DFT results

- conversion of surface-bound cyclo[C(CC)CCHCHCHCH] to cyclo[C(CC)CCCHCHCH] by O adatoms, with OH* as co-product, on Ru(10-15): optB88-vdW//rev-vdW-DF2 (remark: the same calculation in rev-vdW-DF2 missed its lab check) E_a relative to separately adsorbed reactants 1.88 eV
- reaction Ir(MeCp)(cod)* + O* → Ir(cyclo[CCH2CH2CHCHCH2CH2CH])(MeCp)* + OH* on Ir(111), cod: 1,5-cyclooctadiene: RPBE//rev-vdW-DF2 (remark: a lower path, on which other bonds change too, may exist) E_a relative to separately adsorbed reactants 1.40 eV
- RhCl(CO)₂* + AlCl₂* → Rh(CO)₂* + AlCl₃* on RhAl(110) (Al/Rh termination): RPBE//rev-vdW-DF2 (remark: close to its periodic image, so may depend on the cell's size; the saddle is only one stage's, and another may be higher; DFT didn't follow the whole path) E_a relative to separately adsorbed reactants 0.07 eV
- the reaction Al(CH3)2* + MoO2Cl2* → Al(CH3)2Cl* + MoO2Cl* on Mo(111): optB88-vdW//rev-vdW-DF2 (remark: the same calculation in rev-vdW-DF2 missed its lab check; a lower minimum lies just before the saddle; the top lies below the separated reactants or products) E_a relative to separately adsorbed reactants -0.07 eV